r2SCAN run on ordered Cd0.75Zn0.25S0.5Te0.5 in Cmm2, orthorhombic finished: calculated largest Eg near the Fermi energy = 0.965 eV, calculated energy gap between occupied and unoccupied states = 0.965 eV
PW91 run on AuAg9In2 in P4/mmm, tetragonal finished: E_f = -0.04 eV per atom
PBE run on palladium(II) selenide in P-3m1, trigonal, copper on the palladium site (Cu_Pd), 1 in 18 finished: energy of substitution = 0.37 eV
r2SCAN run on Ta2VC3 in C2/m, monoclinic, titanium on the tantalum site (Ti_Ta), 1 in 10 finished: energy of substitution = -0.94 eV
PBE run on ScZn2 in I4_1/amd, tetragonal finished: lattice parameter a = 4.244 Å, c-axis lattice parameter = 23.11 Å, density ρ = 5.608 g/cm³, average nearest-neighbour interatomic distance = 2.773 Å, shortest interatomic contact = 2.769 Å
PBEsol run on BiSb3SeSTe4, nanosheet finished: electron affinity χ = 4.38 eV
PBE run on ordered Hf0.5Ti0.5SSe in Cm, monoclinic (remark: doubtful: it includes the strain energy of another functional's geometry) finished: E_f = -1.30 eV per atom
LDA run on Ag4Al in R-3m, rhombohedral, indium on the silver site (In_Ag) (next to 9 Ag and 3 Al), 25% In finished: DOS within ~0.4 eV of EF = 0.298 states/eV per atom